Computed values

Task: estimate the DFT (r2SCAN) result for (V_N + O) near the interface of polar-oriented GaN with overlying Si3N4 (1.4 Å inside GaN from interface 1, Si3N4/GaN on the (0001) Ga face) (remark: one site in one model; shallow levels aren't counted).
Answer: stable charge from the valence band maximum to the conduction band minimum of GaN 1 e